{"formula": "vacant Si site near the interface between a SiO2 overlayer and Si0.75Ge0.25(110) constrained to the in-plane lattice of Si", "case": "d_int = 2.9 Å in Si0.75Ge0.25 (interface #1), 1NN shell: 2 Ge, 2 Si", "xc": "TASK", "remark": "one site in one model; includes a wider rearrangement of the stack; its rebonding leaves an atom further out short of a bond; not converged with the cell's size; the same calculation in HSE06 missed its lab check", "transition level above valence band of Si0.75Ge0.25 (0/-2) [eV]": 0.57}
{"formula": "N on Si's site near the interface of pseudomorphic Si0.75Ge0.25 on Si(001)", "case": "7.2 Å into the Si from interface 1", "xc": "TASK", "remark": "one site in one model; the same calculation in HSE06 missed its lab check", "transition level above valence band of Si0.75Ge0.25 (0/-1) [eV]": 0.53}
{"formula": "B_Si + H near the HfO2/SiO2/Si0.75Ge0.25(001) interface, Si0.75Ge0.25 pseudomorphically strained to Si", "case": "7.3 Å inside Si0.75Ge0.25 from interface 1, the top Si0.75Ge0.25 (001) surface capped by SiO2", "xc": "HSE", "remark": "one site in one model; one charge is only metastable; this method missed its lab check", "transition level above valence band of Si0.75Ge0.25 (0/-1) [eV]": 1.17}